DFT results

Cd2GeSe4 [#39] by rev-vdW-DF2 -> theoretical band gap 0.00 eV
SnGe2SeTe2 [#8] by PET-OMAD-S (machine-learned potential) -> volume 26.2 Å^3/atom
Si4CSn3 [#160], 1 GPa by MS1 -> electronic density of states near the Fermi level (within about 0.2 eV) 0.099 states/eV per atom
CdSnTeSe [#123], 1 GPa by OFR2 -> theoretical band gap 0.00 eV
ordered Mg0.625Zn0.375 [#65] by DFT (PBEsol) -> electronic density of states near the Fermi level (within about 0.2 eV) 0.340 states/eV per atom
PtFeSi [#194] by DFT (r2SCAN) (remark: without LO-TO splitting) -> ω_max(Γ) 319 cm^-1
inverse perovskite LiSrH3 [Pm-3m] by SCAN -> theoretical Eg (direct) 3.449 eV
B2 iron monosilicide, -1.5% uniaxial deformation along [001] by hybrid DFT (HSE06) -> electronic density of states near the Fermi level (within about 0.2 eV) 0.049 states/eV per atom, total energy per atom referenced to zero strain 3.827 meV atom⁻¹, uniaxial stress σ (positive in tension) -8.313 GPa
NiIr5Ge4 [#6] by DFT (PBEsol) -> theoretical band gap 0.00 eV
Fe3Ni [#166] by DFT (LDA) -> magnetization M 1.99 μ_B/atom
FeS6F2 [P-1], spins ferromagnetic by LDA+U -> magnetization M 0.44 μ_B/atom
CaY2O4 [Fd-3m] by DFT (r2SCAN) -> formation energy from the elements -3.69 eV/atom